Calculated properties

crystal & space group & case & theory & result \\
\hline
Ga₇N₂P₅ & R3m & under biaxial strain of +1.5% in the (0001) plane & DFT-LDA & atomic volume 17.7 Å3/atom \\
Mo4SeTe7 & P3m1 & - & HSE06@PBE & calculated min. direct gap 1.069 eV \\
BiFeMoP & P3m1 & - & WC & electronic DOS g(E_F) 0.885 states/eV per atom; ⟨v_F⟩ 2.515 10⁵ m/s; spin polarisation in the vicinity of the Fermi level -55.89 %; maximum site-projected spin moment 1.391 μ_B \\
Fe2PtPd & P4/mmm & spins alternating (001) planes & PW91 & D(E) averaged from about 0.4 eV below to about 0.4 eV above E_F 0.941 states/eV per atom; maximum site-projected spin moment 2.903 μ_B \\